DFT results

Task: estimate the rev-vdW-DF2 result for Ni(CH3NC(CH2)NCH3) adsorbed on Si-terminated NiSi2(111) (remark: some starts fell apart, so it may be short-lived).
Answer: intra-adsorbate Ni–N bond length 2.06 Å

Q: What does rev-vdW-DF2 give for Ni(iPr-dad) adsorbed on Ni/Si-terminated NiSi(111) (iPr-dad: 1,4-diisopropyl-1,4-diazabutadiene)?
A: The intra-adsorbate Ni–N bond length is 2.04 Å.